CdSb2 (Pna21) by r²SCAN+rVV10 and r²SCAN => square of the largest thickness-shear coupling factor k 0.3 %, largest effective transverse piezoelectric coefficient of a clamped film 0.13 C m⁻², maximum thin-film energy harvesting figure of merit 0.14 GPa
KB5O6(OH)4·2H2O (Aea2) by r²SCAN+rVV10 and r²SCAN => square of the largest thickness-shear coupling factor k 1.5 %, largest effective transverse piezoelectric coefficient of a clamped film 0.11 C m⁻², maximum thin-film energy harvesting figure of merit 0.32 GPa